Relaxed structures from a DFT study of interstitial F near the interface of SiO2 on Si(001) (model 2)

They can include metastable forms and reference structures, such as a clean host or a free molecule. Learned potentials proposed many of the starting structures, and made any amorphous part.

A periodic cell (FH6O84Si167, net moment 1 μB), relaxed in r2SCAN:
258
Lattice="12.1738 0 0 0 12.1738 0 0.0833 -0.0539 29.9199" pbc="T T T"
H 12.114 8.169 0.058
Si 9.06 6.942 0.212
Si 7.023 10.741 0.541
Si 4.1 5.237 0.669
O 7.842 7.927 0.661
Si 0.929 0.401 0.816
O 8.592 5.569 0.931
H 3.521 1.225 1.109
Si 10.055 3.001 1.091
O 3.847 6.787 1.059
Si 11.156 7.746 1.095
O 2.037 11.412 1.143
Si 4.906 1.752 1.217
Si 0.018 4.089 1.22
Si 10.903 11.636 1.257
Si 7.306 8.835 1.939
O 2.974 9.088 1.888
Si 6.138 0.046 2.212
Si 8.725 4.58 2.232
Si 1.126 2.325 2.299
Si 4.729 3.748 2.373
Si 3.529 7.638 2.416
Si 9.912 1.141 2.481
Si 12.044 6.057 2.466
Si 10.984 9.647 2.465
Si 2.503 10.554 2.455
Si 6.73 4.264 3.538
Si 5.577 7.99 3.505
Si 7.919 0.654 3.635
Si 9.021 9.18 3.619
Si 4.344 11.487 3.616
Si 2.949 2.994 3.683
Si 1.784 6.663 3.708
Si 10.262 5.447 3.822
Si 0.626 10.212 3.829
Si 11.638 1.801 3.875
Si 6.119 6.118 4.899
Si 3.668 1.153 4.98
Si 7.298 2.468 4.994
Si 9.625 7.34 5.043
Si 4.927 9.703 5.016
Si 8.479 10.986 5.015
Si 2.38 4.825 5.056
Si 0.038 12.095 5.13
Si 10.96 3.643 5.159
Si 1.208 8.418 5.169
Si 4.279 5.47 6.311
Si 1.884 0.55 6.421
Si 5.477 1.82 6.355
Si 9.102 3.022 6.43
Si 7.845 6.696 6.407
Si 11.485 7.877 6.432
Si 3.089 9.08 6.402
Si 6.693 10.349 6.404
Si 10.32 11.532 6.401
Si 0.603 4.255 6.49
Si 6.087 -0.001 7.741
Si 4.87 3.651 7.72
Si 3.666 7.262 7.75
Si 9.728 1.181 7.768
Si 1.233 2.381 7.777
Si 8.491 4.864 7.766
Si 12.125 6.078 7.817
Si 7.268 8.524 7.772
Si 10.915 9.72 7.777
Si 2.469 10.902 7.775
Si 7.914 0.564 9.118
Si 11.569 1.762 9.135
Si 3.05 3.029 9.114
Si 6.681 4.237 9.127
Si 1.812 6.708 9.12
Si 5.454 7.906 9.135
Si 9.095 9.112 9.135
Si 0.594 10.329 9.105
Si 4.283 11.551 9.117
Si 10.306 5.452 9.161
Si 3.65 1.184 10.476
Si 7.282 2.373 10.463
Si 10.931 3.592 10.474
Si 2.415 4.866 10.454
Si 6.094 6.088 10.476
Si 9.71 7.308 10.499
Si 1.189 8.536 10.493
Si 4.869 9.744 10.5
Si 8.52 10.933 10.514
Si 12.173 12.111 10.53
Si 5.471 1.751 11.84
Si 9.106 2.943 11.82
Si 0.579 4.257 11.809
Si 4.257 5.467 11.793
Si 3.005 9.199 11.832
Si 1.846 0.566 11.87
Si 7.902 6.714 11.866
Si 11.523 7.938 11.865
Si 6.7 10.336 11.872
Si 10.35 11.478 11.918
Si 1.231 2.437 13.142
Si 4.872 3.612 13.122
Si 8.479 4.801 13.099
Si 3.632 7.338 13.073
Si 9.713 1.136 13.236
Si 12.085 6.081 13.155
Si 7.355 8.565 13.268
Si 2.43 10.953 13.339
Si 6.035 12.111 13.269
Si 10.952 9.68 13.383
Si 1.796 6.737 14.366
Si 5.428 7.961 14.442
Si 11.595 1.82 14.483
Si 3.078 3.015 14.482
Si 6.682 4.21 14.476
Si 10.243 5.414 14.496
Si 7.87 0.506 14.61
Si 9.135 9.106 14.831
Si 0.605 10.373 14.761
Si 4.269 11.491 14.756
Si 2.523 4.957 15.657
Si 6.125 6.136 15.686
Si 7.388 2.439 15.849
Si 10.97 3.628 15.829
Si 9.184 6.947 15.927
Si 1.353 8.433 15.934
Si 12.152 0.156 16.034
Si 3.667 1.276 15.963
Si 4.918 9.565 16.113
Si 8.501 10.994 16.189
O 7.586 6.659 16.269
Si 0.645 4.498 16.974
Si 4.152 6 17.025
Si 11.795 7.36 17.087
Si 5.565 1.981 17.2
Si 9.334 2.615 17.196
Si 10.104 0.299 17.265
Si 3.309 8.242 17.294
Si 1.803 0.904 17.355
F 9.664 6.445 17.42
Si 6.783 9.956 17.556
O 0.182 5.938 17.661
O 5.316 3.327 18.082
H 2.175 11.943 18.237
O 6.028 0.845 18.257
O 11.329 8.217 18.371
Si 1.471 2.989 18.523
O 9.107 3.362 18.66
Si 4.268 4.389 18.708
O 3.042 8.543 18.892
Si 6.033 11.603 19.023
O 2.9 3.583 19.066
O 9.906 10.208 19.194
Si 7.308 8.398 19.378
Si 10.495 11.694 19.426
O 6.313 7.1 19.489
O 8.869 7.9 19.498
Si 10.286 8.682 19.5
O 4.541 11.37 19.626
O 0.47 2.916 19.797
O 12.07 11.711 19.868
O 4.889 4.944 20.093
Si 8.897 3.209 20.262
O 7.08 11.696 20.263
O 7.881 1.986 20.539
Si 2.983 8.334 20.5
Si 5.42 6.365 20.645
H 7.016 9.205 20.584
O 9.657 0.097 20.691
O 2.342 0.046 20.809
O 1.503 7.86 20.942
O 11.085 8.665 20.892
Si 8.118 0.471 21.05
O 10.314 2.886 20.966
O 8.253 4.505 20.993
O 4.134 7.295 20.989
Si 3.664 11.281 20.977
Si 11.897 2.75 21.211
O 3.239 9.749 21.221
Si 0.766 12.116 21.187
Si 0.073 7.893 21.7
O 0.177 1.315 21.797
O 11.727 6.37 21.797
O 6.327 6.001 21.944
O 4.569 11.731 22.23
O 0.133 3.853 22.299
Si 7.349 4.791 22.32
O 0.67 10.977 22.302
H 7.92 0.334 22.494
O 6.585 3.421 22.759
Si 12.017 5.289 22.95
O 0.139 8.619 23.157
O 8.251 5.22 23.601
Si 12.234 10.191 23.556
O 1.159 5.79 23.721
Si 4.604 0.011 23.775
O 4.968 1.577 23.768
O 10.719 10.723 23.783
O 10.82 5.305 24.018
Si 6.122 2.641 24.103
O 3.146 11.907 24.422
Si 9.437 4.782 24.621
O 5.716 11.396 24.627
O 9.567 3.167 24.724
O 7.345 1.846 24.825
O 8.212 10.635 24.767
O 0.97 10.473 24.874
O 3.243 5.2 25.015
O 5.609 6.349 24.959
O 6.327 8.875 24.953
Si 9.735 11.084 25.018
O 5.506 3.739 25.106
O 9.68 0.528 25.221
Si 1.66 5.394 25.19
Si 6.733 10.387 25.348
Si 8.85 1.906 25.435
Si 4.749 5.092 25.507
Si 2.39 10.967 25.491
O 0.978 3.968 25.603
Si 6.054 7.597 25.884
O 3.321 9.7 25.879
O 9.214 5.442 26.086
O 1.291 6.609 26.203
O 10.312 10.17 26.22
O 2.914 2.448 26.566
O 7.389 7.238 26.721
O 0.453 1.547 26.815
Si 1.377 2.903 26.766
O 4.866 7.906 26.937
O 2.15 11.743 26.885
O 8.782 2.221 27.017
O 6.677 10.534 26.98
O 4.729 5.162 27.124
H 3.624 2.651 27.185
Si 8.282 6.015 27.279
Si 3.736 8.993 27.286
O 12.023 8.494 27.495
Si 1.098 7.424 27.591
Si 11.129 9.865 27.569
Si 0.902 0.222 27.67
O 7.305 4.807 27.767
O 2.431 8.293 27.931
O 12.004 11.202 27.852
O 5.427 2.915 28.082
O 1.131 3.689 28.142
Si 5.769 4.507 28.158
O 5.506 0.291 28.261
O 4.418 10.054 28.316
Si 5.835 10.864 28.355
O 9.277 0.141 28.492
Si 8.877 1.712 28.531
O 9.154 6.583 28.525
O 0.924 6.275 28.739
O 10.002 9.776 28.757
Si 5.862 1.671 29.04
O 1.271 0.736 29.167
O 7.457 1.819 29.291
Si 1.307 4.779 29.299
O 9.879 2.636 29.399
O 5.489 5.12 29.619
Si 9.389 11.082 29.58
O 2.88 4.703 29.749

A periodic cell (FH6O84Si167, charge -1), relaxed in r2SCAN:
258
Lattice="12.1738 0 0 0 12.1738 0 0.0833 -0.0539 29.9199" pbc="T T T"
H 12.117 8.182 0.056
Si 9.066 6.95 0.203
Si 7.023 10.748 0.539
Si 4.105 5.245 0.669
O 7.847 7.933 0.655
Si 0.931 0.409 0.817
O 8.601 5.574 0.919
H 3.522 1.233 1.106
Si 10.057 3.009 1.086
O 3.852 6.796 1.055
Si 11.159 7.755 1.092
O 2.039 11.42 1.14
Si 4.907 1.76 1.218
Si 0.021 4.097 1.221
Si 10.905 11.644 1.255
Si 7.311 8.839 1.937
O 2.979 9.098 1.881
Si 6.139 0.052 2.212
Si 8.729 4.591 2.227
Si 1.129 2.333 2.299
Si 4.731 3.756 2.372
Si 3.533 7.648 2.414
Si 9.914 1.15 2.477
Si 12.049 6.068 2.465
Si 10.987 9.656 2.464
Si 2.506 10.562 2.454
Si 6.735 4.273 3.534
Si 5.581 7.999 3.503
Si 7.922 0.662 3.634
Si 9.024 9.187 3.619
Si 4.345 11.495 3.616
Si 2.951 3.003 3.683
Si 1.79 6.675 3.707
Si 10.265 5.457 3.819
Si 0.63 10.221 3.828
Si 11.64 1.81 3.874
Si 6.123 6.126 4.897
Si 3.671 1.162 4.979
Si 7.302 2.478 4.991
Si 9.631 7.348 5.044
Si 4.932 9.711 5.017
Si 8.482 10.993 5.015
Si 2.384 4.836 5.055
Si 0.041 12.104 5.13
Si 10.963 3.653 5.158
Si 1.214 8.429 5.17
Si 4.285 5.479 6.311
Si 1.887 0.56 6.421
Si 5.481 1.829 6.354
Si 9.105 3.032 6.43
Si 7.85 6.703 6.407
Si 11.492 7.885 6.434
Si 3.096 9.091 6.406
Si 6.698 10.357 6.406
Si 10.325 11.539 6.402
Si 0.608 4.267 6.489
Si 6.092 0.01 7.742
Si 4.876 3.659 7.72
Si 9.732 1.19 7.767
Si 1.24 2.394 7.776
Si 8.494 4.872 7.769
Si 12.132 6.086 7.821
Si 3.672 7.27 7.75
Si 7.274 8.53 7.773
Si 10.922 9.727 7.78
Si 2.477 10.917 7.779
Si 7.917 0.576 9.119
Si 11.575 1.774 9.13
Si 3.058 3.038 9.116
Si 6.683 4.247 9.131
Si 1.822 6.714 9.124
Si 5.46 7.914 9.136
Si 9.101 9.117 9.135
Si 0.604 10.335 9.109
Si 4.291 11.567 9.125
Si 10.31 5.461 9.164
Si 3.666 1.204 10.49
Si 7.291 2.385 10.469
Si 10.936 3.599 10.475
Si 2.428 4.871 10.46
Si 6.097 6.098 10.483
Si 9.715 7.314 10.505
Si 1.197 8.538 10.498
Si 4.874 9.754 10.499
Si 8.522 10.941 10.508
Si 12.179 12.125 10.521
Si 9.111 2.96 11.829
Si 0.587 4.261 11.805
Si 4.264 5.48 11.811
Si 3.017 9.198 11.838
Si 1.854 0.57 11.866
Si 5.486 1.784 11.865
Si 7.9 6.727 11.871
Si 11.53 7.945 11.869
Si 6.704 10.34 11.868
Si 10.358 11.484 11.9
Si 1.245 2.442 13.137
Si 8.5 4.824 13.112
Si 3.635 7.344 13.101
Si 9.718 1.135 13.223
Si 4.912 3.655 13.168
Si 12.088 6.076 13.153
Si 7.372 8.585 13.269
Si 2.425 10.951 13.334
Si 6.041 12.119 13.264
Si 10.932 9.692 13.371
Si 1.78 6.745 14.379
Si 5.449 7.972 14.447
Si 11.609 1.801 14.469
Si 3.09 3.032 14.481
Si 6.731 4.274 14.539
Si 10.251 5.432 14.506
Si 7.877 0.502 14.605
Si 0.601 10.344 14.743
Si 4.265 11.497 14.743
Si 9.161 9.001 14.822
Si 2.533 4.968 15.662
Si 10.969 3.601 15.797
Si 6.245 6.237 15.771
Si 7.403 2.438 15.851
Si 12.161 0.129 16.004
Si 3.67 1.281 15.952
Si 1.197 8.385 15.968
Si 4.866 9.565 16.102
Si 8.512 10.937 16.126
Si 9.377 6.853 16.182
O 7.653 6.892 16.337
Si 0.626 4.495 16.949
Si 4.171 6.033 17.017
Si 11.566 7.31 17.122
Si 10.105 0.25 17.216
Si 5.567 1.99 17.191
Si 9.354 2.572 17.19
Si 1.798 0.906 17.334
Si 3.218 8.241 17.274
F 9.398 5.689 17.407
Si 6.759 9.961 17.518
O 0.129 5.914 17.614
O 5.295 3.341 18.058
H 2.182 11.954 18.225
O 6.023 0.873 18.276
Si 1.456 2.995 18.501
O 11.401 8.083 18.555
O 9.112 3.211 18.7
Si 4.248 4.405 18.687
O 3.002 8.554 18.885
Si 6.038 11.607 18.998
O 2.882 3.594 19.054
O 9.937 10.162 19.168
Si 7.292 8.396 19.318
O 8.85 7.863 19.397
Si 10.514 11.657 19.373
O 6.267 7.121 19.47
Si 10.27 8.637 19.533
O 4.551 11.37 19.622
O 0.454 2.905 19.782
O 12.084 11.689 19.846
O 4.878 4.938 20.083
O 7.092 11.679 20.236
Si 8.896 3.161 20.297
Si 2.946 8.34 20.487
H 7.065 9.192 20.549
O 9.675 0.081 20.633
Si 5.388 6.371 20.623
O 7.885 1.957 20.67
O 2.346 0.033 20.81
O 1.451 7.921 20.944
O 10.316 2.899 21.024
O 8.232 4.484 20.973
O 4.08 7.274 20.974
O 10.963 8.655 20.992
Si 3.672 11.273 20.966
Si 8.143 0.41 21.051
Si 11.905 2.743 21.206
O 3.254 9.741 21.22
Si 0.766 12.102 21.168
Si 12.2 7.905 21.712
O 0.181 1.301 21.784
O 11.734 6.362 21.794
O 6.316 6.016 21.918
O 4.572 11.726 22.227
O 0.174 3.843 22.293
Si 7.333 4.801 22.293
O 0.661 10.964 22.289
H 7.977 0.178 22.489
O 6.553 3.45 22.765
Si 12.029 5.277 22.937
O 0.12 8.616 23.182
O 8.25 5.23 23.571
Si 12.226 10.194 23.551
O 1.159 5.791 23.724
Si 4.601 0.015 23.765
O 4.957 1.583 23.763
O 10.715 10.742 23.783
O 10.826 5.285 24.003
Si 6.106 2.651 24.098
O 3.143 11.913 24.418
Si 9.429 4.79 24.596
O 5.711 11.406 24.629
O 9.549 3.175 24.722
O 7.331 1.852 24.816
O 8.208 10.635 24.771
O 0.963 10.486 24.869
O 3.241 5.213 25.027
O 5.613 6.349 24.963
O 6.318 8.882 24.95
Si 9.73 11.094 25.016
O 5.491 3.735 25.119
O 9.665 0.536 25.223
Si 1.655 5.401 25.192
Si 6.727 10.394 25.345
Si 8.833 1.914 25.43
Si 4.748 5.096 25.512
Si 2.385 10.974 25.483
O 0.98 3.973 25.609
Si 6.05 7.604 25.882
O 3.313 9.705 25.875
O 9.204 5.46 26.061
O 1.283 6.615 26.204
O 10.31 10.181 26.218
O 2.913 2.446 26.579
O 7.385 7.252 26.723
O 0.453 1.553 26.816
Si 1.378 2.909 26.772
O 4.859 7.912 26.932
O 2.148 11.748 26.881
O 8.766 2.228 27.013
O 6.673 10.538 26.978
O 4.731 5.171 27.13
H 3.628 2.671 27.184
Si 8.284 6.026 27.266
Si 3.731 9.002 27.281
O 12.019 8.502 27.495
Si 1.094 7.432 27.591
Si 11.126 9.874 27.567
Si 0.904 0.228 27.67
O 7.309 4.818 27.759
O 2.427 8.302 27.929
O 12.004 11.209 27.852
O 5.433 2.924 28.083
O 1.13 3.697 28.145
Si 5.775 4.515 28.159
O 5.508 0.299 28.259
O 4.415 10.063 28.311
Si 5.834 10.871 28.354
O 9.279 0.151 28.489
Si 8.875 1.72 28.528
O 9.159 6.59 28.513
O 0.925 6.283 28.739
O 9.999 9.785 28.754
Si 5.863 1.677 29.042
O 1.274 0.741 29.165
O 7.458 1.824 29.294
Si 1.31 4.788 29.303
O 9.879 2.647 29.392
O 5.497 5.128 29.619
Si 9.388 11.093 29.58
O 2.886 4.714 29.742

A periodic cell (FH6O84Si167, charge +1), relaxed in r2SCAN:
258
Lattice="12.1738 0 0 0 12.1738 0 0.0833 -0.0539 29.9199" pbc="T T T"
H 12.115 8.18 0.055
Si 9.058 6.949 0.203
Si 7.023 10.749 0.543
Si 4.094 5.246 0.662
O 7.843 7.937 0.655
Si 0.922 0.412 0.82
O 8.588 5.578 0.925
H 3.515 1.229 1.114
Si 10.049 3.01 1.089
O 3.845 6.796 1.053
Si 11.153 7.756 1.087
O 2.031 11.424 1.14
Si 4.9 1.758 1.215
Si 0.012 4.096 1.218
Si 10.899 11.647 1.261
Si 7.306 8.841 1.935
O 2.97 9.1 1.883
Si 6.135 0.054 2.212
Si 8.719 4.592 2.227
Si 1.119 2.336 2.3
Si 4.723 3.757 2.365
Si 3.525 7.649 2.408
Si 9.905 1.153 2.482
Si 12.04 6.068 2.459
Si 10.98 9.655 2.462
Si 2.498 10.565 2.451
Si 6.723 4.273 3.53
Si 5.573 8.001 3.499
Si 7.914 0.664 3.635
Si 9.018 9.189 3.617
Si 4.338 11.498 3.612
Si 2.943 3.006 3.678
Si 1.78 6.676 3.7
Si 10.258 5.459 3.816
Si 0.621 10.225 3.826
Si 11.63 1.814 3.876
Si 6.113 6.127 4.889
Si 3.66 1.164 4.974
Si 7.29 2.48 4.989
Si 2.374 4.838 5.047
Si 9.623 7.35 5.039
Si 4.922 9.713 5.01
Si 8.476 10.995 5.014
Si 0.031 12.107 5.129
Si 10.952 3.657 5.156
Si 1.205 8.43 5.163
Si 5.468 1.832 6.349
Si 4.274 5.484 6.301
Si 1.876 0.566 6.417
Si 9.091 3.037 6.425
Si 7.839 6.703 6.397
Si 11.483 7.889 6.428
Si 3.086 9.095 6.397
Si 6.687 10.36 6.399
Si 10.316 11.544 6.403
Si 0.598 4.271 6.482
Si 6.079 0.012 7.734
Si 4.861 3.667 7.71
Si 3.661 7.273 7.74
Si 9.717 1.198 7.764
Si 1.228 2.401 7.771
Si 8.478 4.876 7.764
Si 12.123 6.09 7.813
Si 7.261 8.529 7.76
Si 10.918 9.729 7.775
Si 2.466 10.919 7.769
Si 7.899 0.586 9.114
Si 11.562 1.784 9.123
Si 3.045 3.051 9.109
Si 6.663 4.254 9.124
Si 1.812 6.719 9.115
Si 5.447 7.916 9.124
Si 9.087 9.119 9.117
Si 0.6 10.337 9.107
Si 4.276 11.57 9.114
Si 10.299 5.463 9.15
Si 3.654 1.214 10.469
Si 7.263 2.396 10.466
Si 10.924 3.609 10.471
Si 2.414 4.885 10.459
Si 6.068 6.101 10.478
Si 9.702 7.317 10.483
Si 1.202 8.54 10.498
Si 4.857 9.752 10.483
Si 8.508 10.941 10.487
Si 12.173 12.134 10.508
Si 1.847 0.593 11.845
Si 9.094 2.959 11.813
Si 0.576 4.27 11.804
Si 4.24 5.491 11.825
Si 7.888 6.725 11.844
Si 11.518 7.946 11.845
Si 3.023 9.192 11.849
Si 6.68 10.363 11.841
Si 5.455 1.796 11.863
Si 10.343 11.491 11.872
Si 1.236 2.455 13.132
Si 8.453 4.818 13.091
Si 12.083 6.097 13.147
Si 3.641 7.349 13.145
Si 9.692 1.127 13.2
Si 4.856 3.654 13.177
Si 7.328 8.586 13.217
Si 10.969 9.71 13.334
Si 2.44 10.98 13.298
Si 6.022 12.13 13.252
Si 11.584 1.792 14.419
Si 1.752 6.778 14.413
Si 3.041 3.059 14.526
Si 6.695 4.241 14.525
Si 10.231 5.406 14.467
Si 5.483 7.952 14.498
Si 7.857 0.508 14.591
Si 9.111 9.148 14.719
Si 0.627 10.406 14.71
Si 4.255 11.521 14.731
Si 2.463 5.008 15.724
Si 10.933 3.567 15.76
Si 6.231 6.161 15.8
Si 7.379 2.422 15.854
Si 9.222 7.049 15.851
Si 12.154 0.156 15.984
Si 3.653 1.288 15.966
Si 1.286 8.504 15.971
Si 4.861 9.589 16.087
Si 8.48 10.972 16.154
O 7.736 6.605 16.459
O 12.068 8.205 16.871
Si 0.547 4.414 16.975
Si 4.156 6.045 17.048
Si 10.106 0.254 17.207
Si 5.548 1.996 17.206
Si 9.332 2.57 17.184
Si 1.792 0.868 17.343
Si 11.086 7.009 17.278
Si 3.263 8.272 17.319
Si 6.702 10.008 17.524
O 11.945 5.723 17.697
O 5.313 3.382 18.029
H 2.156 11.893 18.212
O 5.989 0.913 18.33
Si 1.451 2.935 18.517
O 9.15 3.33 18.653
Si 4.24 4.396 18.69
O 3.028 8.561 18.927
O 10.384 9.963 18.902
O 2.883 3.562 19.002
F 10.65 7.404 18.955
Si 5.976 11.634 19.017
Si 10.619 11.559 19.288
O 6.245 7.072 19.497
Si 6.948 8.549 19.46
O 4.495 11.374 19.624
O 0.503 2.864 19.825
Si 10.055 8.73 19.84
O 12.138 11.749 19.839
O 8.521 8.373 19.972
O 4.832 4.902 20.106
Si 8.929 3.115 20.25
O 7.035 11.612 20.25
O 8.001 1.82 20.479
Si 2.963 8.339 20.534
H 6.266 9.285 20.544
O 9.631 11.881 20.539
Si 5.363 6.317 20.664
O 2.358 0.042 20.871
O 1.445 7.929 20.948
Si 8.18 0.298 20.988
O 10.338 2.794 20.963
O 8.243 4.397 20.968
O 4.072 7.248 21.014
Si 3.676 11.274 21.012
O 11.011 8.711 21.089
Si 11.919 2.714 21.235
Si 0.78 12.101 21.211
O 3.262 9.737 21.265
O 0.183 1.285 21.847
O 11.72 6.389 21.821
Si 0.075 7.909 21.808
O 6.323 5.941 21.917
O 4.61 11.718 22.242
O 0.123 3.857 22.287
Si 7.345 4.726 22.297
O 0.634 10.92 22.275
H 8.064 0.181 22.442
O 6.587 3.359 22.733
Si 12.011 5.282 22.964
O 0.173 8.614 23.26
O 8.254 5.183 23.559
Si 12.232 10.207 23.595
O 1.156 5.792 23.718
Si 4.613 0.003 23.791
O 4.955 1.572 23.783
O 10.71 10.724 23.788
O 10.809 5.297 24.017
Si 6.121 2.622 24.105
O 3.147 11.898 24.412
Si 9.422 4.768 24.614
O 9.562 3.156 24.722
O 5.72 11.4 24.654
O 7.345 1.827 24.821
O 8.211 10.63 24.774
O 5.606 6.354 24.949
O 0.959 10.538 24.895
O 3.248 5.197 24.992
O 6.321 8.877 24.954
Si 9.731 11.082 25.034
O 5.527 3.751 25.081
O 9.681 0.524 25.23
Si 1.668 5.397 25.19
Si 8.846 1.899 25.442
Si 6.735 10.383 25.366
Si 4.752 5.092 25.495
Si 2.396 10.989 25.512
O 0.973 3.976 25.594
Si 6.044 7.598 25.884
O 3.302 9.705 25.891
O 9.185 5.444 26.065
O 1.306 6.614 26.199
O 10.316 10.165 26.224
O 2.92 2.483 26.535
O 7.376 7.24 26.724
O 0.456 1.552 26.808
Si 1.377 2.91 26.758
O 4.851 7.903 26.93
O 2.173 11.774 26.902
O 8.772 2.225 27.018
O 6.685 10.524 26.995
O 4.729 5.156 27.11
H 3.615 2.615 27.188
Si 8.271 6.015 27.276
Si 3.729 8.993 27.294
O 12.024 8.494 27.49
Si 1.098 7.424 27.592
Si 11.137 9.867 27.575
Si 0.905 0.235 27.675
O 7.3 4.804 27.764
O 12.018 11.203 27.844
O 2.427 8.292 27.944
O 5.424 2.911 28.077
O 1.132 3.69 28.136
Si 5.763 4.504 28.152
O 5.505 0.289 28.259
O 4.419 10.051 28.321
Si 5.835 10.863 28.365
O 9.28 0.146 28.489
Si 8.873 1.715 28.534
O 9.151 6.583 28.516
O 0.912 6.272 28.732
O 10.011 9.784 28.763
Si 5.859 1.669 29.039
O 1.259 0.754 29.171
O 7.453 1.817 29.294
Si 1.302 4.78 29.295
O 9.874 2.643 29.398
O 5.48 5.124 29.608
Si 9.39 11.09 29.581
O 2.873 4.71 29.747
